DFT (r2SCAN) run on AlAu4Y2 [R-3m] finished: real part of the dielectric function at 633 nm = -3.3, absorptive part ε_2 of the complex permittivity for 633 nm light = 13
r²SCAN+U run on Cu2Mn3CrP6O24 [P1] finished: hole effective mass at 5° from the normal to the ac plane = 2.5 m0, hole band mass in a direction inclined at 19° to [100] = 3.4 m0, hole effective mass at 20° from the c axis = 17 m0
DFT (r2SCAN) run on NiCo3 [P6_3/mmc] finished: nearest-neighbour Co–Co distance = 2.45 Å, nearest-neighbour bond length d(Co–Ni) = 2.47 Å
DFT (r2SCAN) run on Ga2Au3Ca [P6_3/mmc] finished: (ρλ)_max (worst transport axis) = 16.5 ×10⁻¹⁶ Ω m²